When a vacancy of Ga in wurtzite GaN in P63mc (charge -1, spin 1, about Cs symmetry, nucleus: Ga with 4 N at 1.86 to 1.97 Å, 3.87 Å from the atom with the most spin) is calculated with DD-PBE0 on HSE06 geometries, the quadrupole coupling eQVzz/h of ⁶⁹Ga is -26.8 MHz and the net spin on the atom (in its Voronoi cell) is -0.002 electrons.